Computed values

crystal	system	functional	remark	Gibbs energy change under standard-state conditions at 25 °C [kJ/mol]
aqueous conversion of [Cd(C3H2O4)2(H2O)3]²⁻ (octahedral, singlet, ligand bound by 3 carboxyl O) to [Cd(C3H2O4)2(H2O)4]²⁻ (capped trigonal prismatic, singlet, ligand bound by 3 carboxyl O)	balanced by liquid water; ligand, in any protonation state: malonate	ωB97M-V/SMD//B3LYP-D4 with 12 explicit outer waters and a learned potential's vibrations	not checked against measurements; unsure by about 10 kJ/mol; a structure keeps a stray imaginary mode	10.0
aqueous conversion of [As(C2O4)(OH)2]⁻ (seesaw, singlet, ligand bound by 2 carboxyl O) to [As(C2O4)(OH)2]⁻ (trigonal pyramidal, singlet, ligand bound by 1 carboxyl O)	ligand, in any protonation state: oxalate	ωB97M-V/SMD//B3LYP-D4 with no outer waters	not checked against measurements	4.2
aqueous conversion of [Ce(C4H4O4)(H2O)8]⁺ (capped square antiprismatic, doublet, ligand bound by 1 carboxyl O) to [Ce(C4H4O4)(H2O)7]⁺ (dodecahedral, doublet, ligand bound by 1 carboxyl O)	balanced by liquid water; ligand, in any protonation state: succinate	LC-ωPBE-D3(BJ)/SMD//B3LYP-D4 with no outer waters	not checked against measurements	1.8
aqueous conversion of [Cd(C2H4NO2)(OH)(H2O)4] (octahedral, singlet, ligand bound by 1 amine N) to [Cd(C2H4NO2)(OH)(H2O)] (tetrahedral, singlet, ligand bound by 1 amine N and 1 carboxyl O)	balanced by liquid water; ligand, in any protonation state: glycinate	PBE0-D3(BJ)/SMD//B3LYP-D4 with no outer waters	not checked against measurements	-31.3
the aqueous conversion of [Fe(C2H7NO)(OH)(H2O)2]⁺ (distorted trigonal bipyramidal, quintet, ligand bound by 1 alcohol OH and 1 amine N, protonated at coordinated alcohol O) to [Fe(C2H7NO)(OH)(H2O)4]⁺ (octahedral, quintet, ligand bound by 1 amine N, protonated at alcohol O)	balanced by liquid water; ligand, in any protonation state: ethanolamine	PBE0-D3(BJ)/SMD//B3LYP-D4 with no outer waters	not checked against measurements	7.4
the aqueous conversion of [TiF2(OH)2(H2O)2]⁻ (distorted octahedral, doublet) to [TiF2(OH)2(H2O)]⁻ (trigonal bipyramidal, doublet)	balanced by liquid water	LC-ωPBE-D3(BJ)/SMD//B3LYP-D4 with no outer waters	not checked against measurements	-5.5
aqueous conversion of [Hf(C2H4NO2)(C2H5NO2)(OH)(H2O)3]²⁺ (pentagonal bipyramidal, singlet, ligand bound by 1 amine N and 2 carboxyl O, protonated at amine N) to [Hf(C2H4NO2)(C2H5NO2)(OH)(H2O)4]²⁺ (dodecahedral, singlet, ligand bound by 1 amine N and 2 carboxyl O, protonated at amine N)	balanced by liquid water; ligand, in any protonation state: glycinate	LC-ωPBE-D3(BJ)/SMD//B3LYP-D4 with no outer waters	not checked against measurements	15.4
aqueous conversion of [Sn(HPO4)(OH)3(H2O)2]⁻ (octahedral, singlet, ligand bound by 1 phosphoryl O, protonated at phosphoryl O) to [Sn(H2PO4)(OH)4]⁻ (trigonal bipyramidal, singlet, ligand bound by 1 phosphoryl O, protonated at phosphoryl O ×2)	balanced by liquid water; ligand, in any protonation state: phosphate	PBE0-D3(BJ)/SMD//B3LYP-D4 with no outer waters	not checked against measurements	1.7
the aqueous conversion of [Ni(HO2)(H2O)5]²⁺ (octahedral, quartet, ligand bound by 1 O, protonated at O) to [Ni(HO2)(H2O)5]²⁺ (octahedral, doublet, ligand bound by 1 O, protonated at O)	ligand, in any protonation state: peroxide	LC-ωPBE-D3(BJ)/SMD//B3LYP-D4 with no outer waters	not checked against measurements; a ligand is largely a radical, so the oxidation state is only formal	7.7
aqueous conversion of [Pt(C2H7NO)2]²⁺ (square planar, singlet, ligand bound by 2 alcohol OH and 2 amine N, protonated at coordinated alcohol O ×2) to [Pt(C2H7NO)2(H2O)2]²⁺ (square planar, singlet, ligand bound by 2 amine N, protonated at alcohol O ×2)	balanced by liquid water; ligand, in any protonation state: ethanolamine	ωB97M-V/SMD//B3LYP-D4 with no outer waters	not checked against measurements	23.2
aqueous conversion of [Cu(C6H6NO6)(H2O)2]⁻ (octahedral, doublet, ligand bound by 1 amine N and 3 carboxyl O) to [Cu(C6H6NO6)(H2O)]⁻ (trigonal bipyramidal, doublet, ligand bound by 1 amine N and 3 carboxyl O)	balanced by liquid water; ligand, in any protonation state: nitrilotriacetate	ωB97M-V/SMD//B3LYP-D4 with no outer waters	not checked against measurements	-6.6
aqueous conversion of [Hg(C3H4N2)2(H2O)2]²⁺ (distorted seesaw, singlet, ligand bound by 2 ring N, protonated at ring N ×2) to [Hg(C3H4N2)2]²⁺ (linear, singlet, ligand bound by 2 ring N, protonated at ring N ×2)	balanced by liquid water; ligand, in any protonation state: pyrazole	r2SCAN-D4/SMD//B3LYP-D4 with no outer waters	not checked against measurements	14.1
aqueous conversion of [Ce(C2H7O7P2)(H2O)6]²⁺ (square antiprismatic, doublet, ligand bound by 2 phosphoryl O, protonated at alcohol O and phosphoryl O ×3) to [Ce(C2H7O7P2)(H2O)5]²⁺ (capped trigonal prismatic, doublet, ligand bound by 2 phosphoryl O, protonated at alcohol O and phosphoryl O ×3)	balanced by liquid water; ligand, in any protonation state: 1-hydroxyethane-1,1-diphosphonate	ωB97M-V/SMD//B3LYP-D4 with no outer waters	not checked against measurements	6.8
the aqueous conversion of [TaO(C7H4O3)(OH)2(H2O)]⁻ (octahedral, singlet, ligand bound by 1 carboxyl O and 1 phenolic O) to [Ta(C7H4O3)(OH)4]⁻ (octahedral, singlet, ligand bound by 1 carboxyl O and 1 phenolic O)	balanced by liquid water; ligand, in any protonation state: salicylate	ωB97M-V/SMD//B3LYP-D4 with 12 explicit outer waters and a learned potential's vibrations	not checked against measurements; unsure by about 10 kJ/mol	5.0
aqueous conversion of [Co(C2HO4)(H2O)5]²⁺ (octahedral, singlet, ligand bound by 1 carboxyl O, protonated at carboxyl O) to [Co(C2HO4)(H2O)4]²⁺ (octahedral, quintet, ligand bound by 2 carboxyl O, protonated at carboxyl O)	balanced by liquid water; ligand, in any protonation state: oxalate	LC-ωPBE-D3(BJ)/SMD//B3LYP-D4 with no outer waters	not checked against measurements	40.3
aqueous conversion of [Al(C8H4O4)(H2O)4]⁺ (octahedral, singlet, ligand bound by 2 carboxyl O) to [Al(C8H5O4)(OH)(H2O)4]⁺ (octahedral, singlet, ligand bound by 1 carboxyl O, protonated at carboxyl O)	balanced by liquid water; ligand, in any protonation state: phthalate	LC-ωPBE-D3(BJ)/SMD//B3LYP-D4 with no outer waters	not checked against measurements	20.1